Computed values

We ran DFT (PBEsol) on LuTaO4 in P-4m2 and found that its lattice constant a is 3.528 Å, its density is 10.72 g/cm³ and its mean distance to the nearest neighbour is 2.067 Å. As measured, LuTaO4 (phase not stated) has a density of 9.75 g/cm³. When Al4PAs3 in Pmm2 is calculated with DFT (PBE), the lattice constant a is 4.015 Å, the lattice constant b is 8.031 Å, the lattice constant c is 5.666 Å, the density is 3.305 g/cm³ and the mean distance to the nearest neighbour is 2.436 Å. We ran DFT (PBE) on YSc2N3 in P-3m1 and found that its lattice constant a is 3.290 Å, its lattice constant c is 8.053 Å, its density is 4.857 g/cm³ and its mean distance to the nearest neighbour is 2.311 Å. We ran DFT (PBE) on a 2D slab of stannous selenide (SnSe) and found that its lattice constant a is 4.284 Å, its lattice constant b is 4.389 Å, its mean distance to the nearest neighbour is 2.723 Å, its height between the outermost atoms is 2.746 Å, its shortest distance from Sn to its first shell of neighbours is 2.723 Å and its longest distance from Sn to its first shell of neighbours is 3.234 Å. When Co3PdGeSi3 in R3 is calculated with DFT (PBE), the lattice constant a is 6.449 Å, the lattice constant c is 8.088 Å, the density is 7.526 g/cm³, the mean distance to the nearest neighbour is 2.358 Å, the shortest distance from Si to its first shell of neighbours is 2.337 Å and the longest distance from Si to its first shell of neighbours is 2.989 Å. When MoReS2Te2 in Pm is calculated with PBE+D3(BJ), the lattice constant a is 5.790 Å, the lattice constant b is 3.242 Å, the lattice constant c is 13.30 Å, the density is 8.020 g/cm³, the mean distance to the nearest neighbour is 2.491 Å and the β of the conventional cell is 93.87 °. When InGaP2 in P3m1 (+2% uniaxial strain along [0001]) is calculated with DFT (PBEsol), the lattice constant a is 3.968 Å, the lattice constant c is 6.721 Å, the density is 4.466 g/cm³, the mean distance to the nearest neighbour is 2.419 Å, the shortest distance from In to its first shell of neighbours is 2.499 Å and the longest distance from In to its first shell of neighbours is 2.571 Å. When GdYN2 in P-6m2 (at 10 GPa) is calculated with DFT (PBEsol), the lattice constant a is 3.921 Å, the lattice constant c is 4.816 Å, the density is 7.099 g/cm³, the mean distance to the nearest neighbour is 2.264 Å, the shortest distance from N to its first shell of neighbours is 2.264 Å and the longest distance from N to its first shell of neighbours is 2.408 Å.